Formula  Space group  Method  Bulk modulus [GPa]
Ga2SeS  P-3m1  revPBE+D3(BJ)  38